According to r²SCAN, the Sc-Ni-Rh compound Sc2NiRh [Fm-3m] has a mean atoms-in-molecules (AIM) charge on Sc of 1.53 e, a mean atoms-in-molecules (AIM) charge on Ni of -1.18 e and a mean atoms-in-molecules (AIM) charge on Rh of -1.89 e.

According to r2SCAN+U, F7 O5 V4 [P1] has a mean atoms-in-molecules (AIM) charge on V of 2.31 e, a mean atoms-in-molecules (AIM) charge on O of -0.86 e and a mean atoms-in-molecules (AIM) charge on F of -0.70 e.

According to r²SCAN, Ag5In4 [P-1] has a mean atoms-in-molecules (AIM) charge on Ag of -0.19 e and a mean atoms-in-molecules (AIM) charge on In of 0.24 e.

According to r²SCAN, fcc plutonium has a mean atoms-in-molecules (AIM) charge on Pu of 0.00 e.

According to r²SCAN, SrMg11Zn [C2/m] has a mean atoms-in-molecules (AIM) charge on Sr of 1.25 e and a mean atoms-in-molecules (AIM) charge on Zn of -4.13 e.

At the r²SCAN level, the U-Pt-Ga compound U3Pt4Ga2 [C2/m] shows a mean atoms-in-molecules (AIM) charge on U of 1.56 e, a mean atoms-in-molecules (AIM) charge on Pt of -1.30 e and a mean atoms-in-molecules (AIM) charge on Ga of 0.25 e.

At the r2SCAN+rVV10 level, ZrTe2 (zirconium ditelluride) [C2/m] shows a mean atoms-in-molecules (AIM) charge on Zr of 1.76 e and a mean atoms-in-molecules (AIM) charge on Te of -0.88 e.

According to r²SCAN, strontium rhodium arsenide (Sr2Rh3As4) [P4mm] has a mean atoms-in-molecules (AIM) charge on Sr of 1.41 e, a mean atoms-in-molecules (AIM) charge on Rh of -0.39 e and a mean atoms-in-molecules (AIM) charge on As of -0.41 e.